First-principles data

La4As3Te (#65); r2SCAN; crystallographic density Dx: 6.12 g/cc; signed distance to the hull of all other phases (positive above): 11 meV/atom; E_coh: 5.20 eV/atom; total DOS at the Fermi energy: 0.27 per eV per atom
magnesium imide (#129); rev-vdW-DF2; crystallographic density Dx: 1.94 g/cc; signed distance to the hull of all other phases (positive above): 20 meV/atom